Calculated properties

BiSn2Te4 (No. 43) by r2SCAN+rVV10 => electronic density of states at the Fermi level N(E_F) 0.32 per eV per atom
Ba8AuIn2 (No. 12) by r2SCAN meta-GGA => avg. Bader vol. (Ba) 39.0 Å^3, avg. Bader vol. (Au) 55.8 Å^3, avg. Bader vol. (In) 63.2 Å^3
Cs2NiH4 (No. 139) by r2SCAN meta-GGA => electron effective mass 0.58 m0
BaB2O4 (No. 60) by r2SCAN meta-GGA => linear pressure coefficient of E_g 96.4 meV/GPa, calculated ∂E_g/∂(ln V) -5.02 eV, calculated direct-gap volume deformation potential a_V -3.81 eV, bulk modulus B 52.1 GPa; vs observed: BaB2O4 (phase not stated): bulk modulus 60.6 GPa
Y4N2Te3 (P21/c) by r2SCAN with spin–orbit coupling => VB spin splitting 0.00 meV, k-linear spin-splitting coefficient of the valence band 0.00 eV Å, spin splitting of the conduction band 0.00 meV, CB spin-splitting coefficient α 0.00 eV Å
La4GeS3 (R-3m) by r2SCAN+rVV10 => ε_2 at 0.5 eV excluding the intraband (Drude) term 30, ε_2 at 0.75 eV excluding the intraband (Drude) term 33, ε_2 at 1 eV excluding the intraband (Drude) term 13, ε_2 at 1.25 eV excluding the intraband (Drude) term 8.7, ε_2 at 1.5 eV excluding the intraband (Drude) term 5.3, ε_2 at 2 eV excluding the intraband (Drude) term 5.2
La2AsO2 (I4/mmm) by r2SCAN meta-GGA => partial DOS of La 5d states at E_F per eV and La atom 0.064, partial DOS of La 4f states at E_F per eV and La atom 0.020, partial DOS of As 4s states at E_F per eV and As atom 0.009, partial DOS of As 4p states at E_F per eV and As atom 0.82, partial DOS of O 2p states at E_F per eV and O atom 0.019
Sr2AuZn (P21/m) by r2SCAN meta-GGA => C46 -1.3 GPa
Dy2Mo3Si4 (No. 14) by r2SCAN meta-GGA => electronic density of states at the Fermi level N(E_F) 0.33 per eV per atom
ordered MoTe1.5Se0.5 (No. 187) by r2SCAN+rVV10 => per-atom electron population of the occupied Se(4p) states 4.2, occupied Se 4p band centre relative to the VBM -3.69 eV
YV4Fe8 (No. 139) by r2SCAN meta-GGA => avg. Bader vol. (Y) 14.7 Å^3, avg. Bader vol. (V) 11.7 Å^3, avg. Bader vol. (Fe) 14.3 Å^3
Ti7Al (No. 225) by r2SCAN meta-GGA => heat of formation -0.1 eV atom⁻¹